Calculated properties

InV₃O₉ (P2₁/m) was studied in r2SCAN+U, where its mean atomic volume equals 12.5 Å³/atom.
Within r2SCAN+rVV10, the (011̄1) facet of HgGe₄Te₅ (P3m1) is found to have a surface energy per unit area of 0.39 J m-2.